Computed values

formula & symmetry & case & theory & result \\
\hline
RbLuZnSe3 & Cmcm, orthorhombic & - & r2SCAN+rVV10 & magnetization M 0.00 μ_B/atom \\
RbMgCl3 & P63/mmc, hexagonal & - & r2SCAN+rVV10 & shear modulus G 17 GPa; elastic modulus (E) 42 GPa \\
Pt5GaP & P4/mmm, tetragonal & - & DFT (r2SCAN) & theoretical Eg 0.00 eV \\
Nb3Ge & P42/n, tetragonal & (1 2 0) facet & DFT (r2SCAN) & surface energy σ 2.19 J/m^2 \\
Ni24Ge8C & Pm-3m, cubic & spin-restricted & DFT (r2SCAN) & volume per atom 11.0 Å³/atom \\
BaSrNiWO6 & F-43m, cubic & - & r2SCAN+U+rVV10 & site magnetic moment (max.) 1.72 μ_B; μ_0M_s 0.00 T; ferromagnetic stabilization energy relative to the lowest competing magnetic order -14 meV per magnetic atom \\
Sr3Sc4O9 & R3 & - & DFT (r2SCAN) & degree of elongation of the equilibrium particle shape 1.06; sphericity of the Wulff shape 0.915 \\
K2PbTe2 & C2/c & - & r2SCAN+rVV10 & volume per atom 42.3 Å³/atom \\